amorphous Ga-Zn oxide (Ga:Zn = 2:1), Ga atom (bonded to 4 O; 2.67 Å from the defect) at an O vacancy (charge +2; the missing O was bonded to 2 Ga and 1 Zn; nearest metals Zn at 2.2 Å, Ga at 2.7 Å, Ga at 3.3 Å, Ga at 3.5 Å and Zn at 3.5 Å); HSE06 on r2SCAN geometries (remark: such values missed their lab check; a learned potential made the glass); quadrupole coupling C_Q of ⁷¹Ga -15.2 MHz
amorphous Ga-Zn oxide (Ga:Zn = 5:1), Ga atom (bonded to 5 O at 1.86 to 2.11 Å), defect-free, quenched sample 5; HSE06 on r2SCAN geometries (remark: such values missed their lab check; a learned potential made the glass); quadrupole coupling C_Q of ⁷¹Ga -17.4 MHz
In-Ga-Zn oxide (amorphous, 3:1:1 metal atomic ratio), Ga atom (bonded to 5 O at 1.89 to 2.08 Å), defect-free, quenched sample 7; HSE06 on r2SCAN geometries (remark: such values missed their lab check; a learned potential made the glass); quadrupole coupling C_Q of ⁷¹Ga 9.1 MHz
In-Ga-Zn oxide (amorphous, 1:4:1 metal atomic ratio), Ga atom (bonded to 5 O at 1.91 to 1.99 Å), defect-free, quenched sample 7; HSE06 on r2SCAN geometries (remark: such values missed their lab check; a learned potential made the glass); quadrupole coupling C_Q of ⁷¹Ga 17.1 MHz
amorphous ternary oxide containing indium and gallium in a mole ratio of 1 to 5, Ga atom (bonded to 4 O; 3.60 Å from the defect) at interstitial H (charge +1; as a hydroxyl; nearest metals Ga at 2.4 Å, Ga at 2.5 Å, Ga at 2.7 Å, Ga at 2.7 Å and In at 3.5 Å); DFT-r2SCAN (remark: such values missed their lab check; a learned potential made the glass; includes a lasting rearrangement of the glass); quadrupole coupling C_Q of ⁷¹Ga 21.9 MHz; field-gradient asymmetry η 0.47
amorphous-phase Ga2O3, Ga atom (bonded to 4 O; 3.05 Å from the defect) at an O vacancy holding one H (charge -1; as H on metal; the missing O was bonded to 3 Ga; nearest metals Ga at 1.7 Å, Ga at 1.7 Å, Ga at 2.0 Å, Ga at 3.3 Å and Ga at 3.3 Å); LAK on r2SCAN geometries (remark: such values missed their lab check; a learned potential made the glass; metals trap two of the electrons; the sign means little, as η is near 1); quadrupole coupling C_Q of ⁷¹Ga -21.1 MHz
In-Ga-Zn oxide (amorphous, 1:3:6 metal atomic ratio), Ga atom (bonded to 4 O; 3.95 Å from the defect) at interstitial H (charge +1; as a hydroxyl; nearest metals Zn at 2.5 Å, Zn at 2.5 Å, Zn at 2.6 Å, Ga at 3.1 Å and In at 3.6 Å); LAK on r2SCAN geometries (remark: such values missed their lab check; a learned potential made the glass; includes a lasting rearrangement of the glass); quadrupole coupling C_Q of ⁷¹Ga 15.3 MHz
amorphous ternary oxide containing indium and gallium in a mole ratio of 2 to 1, Ga atom (with a share of the trapped electrons; neighbours O at 1.90, 2.00 and 2.06 Å; H at 1.79 Å; nearest metal In at 2.75 Å; 1.5 Å from the defect) at an O vacancy holding one H (charge -1; as H on metal; the missing O was bonded to 2 In and 1 Ga; nearest metals Ga at 1.5 Å, In at 2.0 Å, In at 2.6 Å, In at 3.2 Å and Ga at 3.2 Å); LAK on r2SCAN geometries (remark: such values missed their lab check; a learned potential made the glass; it may ionize in a larger cell; metals trap two of the electrons, and in HSE06 such forms are almost never as stable as charge +1); quadrupole coupling C_Q of ⁷¹Ga -13.6 MHz; field-gradient asymmetry η 0.37
amorphous Ga-Zn oxide (Ga:Zn = 1:1), Ga atom (bonded to 4 O; 3.85 Å from the defect) at interstitial H (charge -1; as a hydroxyl; nearest metals Ga at 2.5 Å, Ga at 2.6 Å, Zn at 2.6 Å, Zn at 2.9 Å and Zn at 3.4 Å); DFT-r2SCAN (remark: such values missed their lab check; a learned potential made the glass; metals trap two of the electrons; includes a lasting rearrangement of the glass); quadrupole coupling C_Q of ⁷¹Ga 12.8 MHz; field-gradient asymmetry η 0.73
amorphous ternary oxide containing indium and gallium in a mole ratio of 1 to 2, Ga atom (bonded to 4 O; to 5 O without the defect; 2.61 Å from the defect) at interstitial H (charge -1; as a hydroxyl; nearest metals Ga at 2.4 Å, Ga at 2.5 Å, Ga at 2.6 Å, Ga at 2.6 Å and In at 2.8 Å); HSE06 on r2SCAN geometries (remark: such values missed their lab check; a learned potential made the glass; metals trap two of the electrons, and in HSE06 such forms are almost never as stable as charge +1; includes a lasting rearrangement of the glass); quadrupole coupling C_Q of ⁷¹Ga -14.0 MHz
In-Ga-Zn oxide (amorphous, 1:3:2 metal atomic ratio), Ga atom (bonded to 4 O; to 5 O without the defect; 3.21 Å from the defect) at an O vacancy (charge +2; the missing O was bonded to 2 In, 1 Ga and 1 Zn; nearest metals Zn at 2.2 Å, In at 2.3 Å, In at 2.3 Å, Ga at 2.9 Å and Ga at 3.2 Å); HSE06 on r2SCAN geometries (remark: such values missed their lab check; a learned potential made the glass); quadrupole coupling C_Q of ⁷¹Ga 12.6 MHz
amorphous In-Ga-Zn oxide (In:Ga:Zn = 3:2:1), Ga atom (bonded to 5 O; 3.93 Å from the defect) at an O vacancy holding one H (charge +1; as H on metal; the missing O was bonded to 2 In and 2 Ga; nearest metals Ga at 1.8 Å, Ga at 2.1 Å, In at 2.5 Å, In at 2.6 Å and In at 3.6 Å); DFT-r2SCAN (remark: such values missed their lab check; a learned potential made the glass); quadrupole coupling C_Q of ⁷¹Ga -6.5 MHz; field-gradient asymmetry η 0.19
amorphous In-Ga-Zn oxide (In:Ga:Zn = 2:1:1), Ga atom (bonded to 4 O; 3.95 Å from the defect) at an O vacancy with one H 2.6 Å away (charge -1; as H on metal; the missing O was bonded to 2 In and 2 Zn; the metals nearest to the vacant site are Zn at 1.6 Å, In at 1.9 Å, In at 2.1 Å, Zn at 2.5 Å and Zn at 3.5 Å); DFT-r2SCAN (remark: such values missed their lab check; a learned potential made the glass; metals trap two of the electrons, and in HSE06 such forms are almost never as stable as charge +1); quadrupole coupling C_Q of ⁷¹Ga 17.6 MHz; field-gradient asymmetry η 0.86
In-Ga-Zn oxide (amorphous, 5:1:6 metal atomic ratio), Ga atom (bonded to 4 O; 3.90 Å from the defect) at an O vacancy (charge 0; the missing O was bonded to 1 In and 3 Zn; nearest metals In at 1.8 Å, Zn at 1.9 Å, Zn at 2.1 Å, Zn at 2.7 Å and Zn at 3.7 Å); LAK on r2SCAN geometries (remark: such values missed their lab check; a learned potential made the glass; the sign means little, as η is near 1); quadrupole coupling C_Q of ⁷¹Ga -17.7 MHz
amorphous Ga-Zn oxide (Ga:Zn = 1:5), Ga atom (bonded to 4 O; 2.02 Å from the defect) at an O vacancy (charge +2; the missing O was bonded to 1 Ga and 3 Zn; nearest metals Ga at 2.0 Å, Zn at 2.1 Å, Zn at 2.6 Å, Zn at 2.7 Å and Ga at 3.2 Å); DFT-r2SCAN (remark: such values missed their lab check; a learned potential made the glass); quadrupole coupling C_Q of ⁷¹Ga 28.3 MHz; field-gradient asymmetry η 0.17
amorphous In-Ga oxide (In:Ga = 1:1), Ga atom (bonded to 4 O; 3.20 Å from the defect) at an O vacancy holding one H (charge -1; as H on metal; the missing O was bonded to 2 In and 1 Ga; nearest metals Ga at 1.5 Å, In at 1.8 Å, In at 2.3 Å, Ga at 3.0 Å and Ga at 3.3 Å); LAK on r2SCAN geometries (remark: such values missed their lab check; a learned potential made the glass; it may ionize in a larger cell; metals trap two of the electrons, and in HSE06 such forms are almost never as stable as charge +1); quadrupole coupling C_Q of ⁷¹Ga 23.3 MHz